Ni at the Σ17 (410)[001] symmetric tilt grain boundary in fcc Cu (substituting for Cu, 3.79 solute atoms per nm²) was studied in LAK + Landauer transport (remark: the same calculation in r2SCAN missed its lab check on pure metals' clean boundaries; the solute hardly binds there; the solute's site lies off the boundary plane; may not be converged), where its increase in resistance-area product over the clean boundary equals 0.074 fΩ m², its resistance-area product equals 0.207 fΩ m², its electron reflection coefficient R (mean) equals 19.0 % and its ballistic Landauer conductance per unit area equals 0.9175 ×10¹⁵ S/m². Mg solute at the fcc Rh Σ3 (111)[1-10] STGB (coherent twin) (occupying Rh lattice sites, 5.33 solutes per nm²) was studied in LAK + Landauer transport (remark: the same calculation in r2SCAN missed its lab check on pure metals' clean boundaries; may not be converged), where its increase in resistance-area product over the clean boundary equals 0.359 fΩ m², its resistance-area product equals 0.427 fΩ m², its electron reflection coefficient R (mean) equals 48.8 % and its ballistic Landauer conductance per unit area equals 1.143 ×10¹⁵ S/m². Within PBEsol + Landauer transport, Zn occupying the Al site at the (211) twin boundary in θ-CuAl2 (solute coverage 1.36 atoms/nm²) (remark: the same calculation in r2SCAN missed its lab check on pure metals' clean boundaries; may include another fault beside the boundary; may not be converged) is found to have an increase in resistance-area product over the clean boundary of 0.037 fΩ m², a resistance-area product of 0.904 fΩ m², an electron reflection coefficient R (mean) of 47.1 % and a ballistic Landauer conductance per unit area of 0.5214 ×10¹⁵ S/m². the P-on-Ru substitutional defect at a CsCl-type RuAl Σ5 (210)[001] symmetric tilt CSL boundary (solute coverage 0.84 atoms/nm²) was studied in r2SCAN + Landauer transport (remark: this method missed its lab check on pure metals' clean boundaries; may not be converged), where its increase in resistance-area product over the clean boundary equals 0.88 fΩ m², its resistance-area product equals 2.68 fΩ m², its electron reflection coefficient R (mean) equals 78.2 % and its ballistic Landauer conductance per unit area equals 0.2915 ×10¹⁵ S/m². the Σ17 (530)[001] symmetric tilt boundary in bcc tungsten containing fluorine impurities (occupying W lattice sites, 1.14 solutes per nm²) was studied in r2SCAN + Landauer transport (remark: this method missed its lab check on pure metals' clean boundaries; may not be converged), where its increase in resistance-area product over the clean boundary equals -0.13 fΩ m², its resistance-area product equals 1.41 fΩ m², its electron reflection coefficient R (mean) equals 54.2 % and its ballistic Landauer conductance per unit area equals 0.3842 ×10¹⁵ S/m². Within PBEsol + Landauer transport, Mg substituting for Ni at the Σ3 (111)[1-10] symmetric tilt grain boundary in CsCl-type NiAl (3.52 solute atoms per nm²) (remark: the same calculation in r2SCAN missed its lab check on pure metals' clean boundaries; the solute changed the boundary's structure; may not be converged) is found to have an increase in resistance-area product over the clean boundary of 0.195 fΩ m², a resistance-area product of 0.875 fΩ m², an electron reflection coefficient R (mean) of 48.7 % and a ballistic Landauer conductance per unit area of 0.5568 ×10¹⁵ S/m². Mg solute at the Σ9 (221)[1-10] STGB in fcc Ir (occupying Ir lattice sites, 1.13 solutes per nm²) was studied in PBEsol + spin-orbit coupling + Landauer transport (remark: the same calculation in r2SCAN missed its lab check on pure metals' clean boundaries; may not be converged), where its increase in resistance-area product over the clean boundary equals 0.080 fΩ m², its resistance-area product equals 0.752 fΩ m², its electron reflection coefficient R (mean) equals 58.5 % and its ballistic Landauer conductance per unit area equals 0.7777 ×10¹⁵ S/m². Within PBEsol + Landauer transport, the S-decorated (10-13)[1-210] symmetric tilt grain boundary in hcp Ru (occupying Ru lattice sites, 2.25 solutes per nm²) (remark: the same calculation in r2SCAN missed its lab check on pure metals' clean boundaries; the solute changed the boundary's structure; may not be converged) is found to have an increase in resistance-area product over the clean boundary of 0.134 fΩ m², a resistance-area product of 0.454 fΩ m², an electron reflection coefficient R (mean) of 44.2 % and a ballistic Landauer conductance per unit area of 0.9748 ×10¹⁵ S/m². Within r2SCAN + Landauer transport, Zn in bcc Mo (at the Σ13 (510)[001] STGB) (occupying Mo lattice sites, 1.32 solutes per nm²) (remark: this method missed its lab check on pure metals' clean boundaries; may not be converged) is found to have an increase in resistance-area product over the clean boundary of 0.078 fΩ m², a resistance-area product of 0.666 fΩ m², an electron reflection coefficient R (mean) of 45.1 % and a ballistic Landauer conductance per unit area of 0.6771 ×10¹⁵ S/m². Mn substituting for Ti at the (131) twin boundary in C54 TiSi2 (2.74 solute atoms per nm², with a the shortest axis and c the longest) was studied in PBEsol + Landauer transport (remark: the same calculation in r2SCAN missed its lab check on pure metals' clean boundaries; the functionals differ widely on the added resistance; what a magnetic solute adds depends strongly on the functional; the functionals differ on the solute's moment; may not be converged; its magnetic state is unsure), where its increase in resistance-area product over the clean boundary equals 0.45 fΩ m², its resistance-area product equals 2.37 fΩ m², its electron reflection coefficient R (mean) equals 59.6 % and its ballistic Landauer conductance per unit area equals 0.2515 ×10¹⁵ S/m².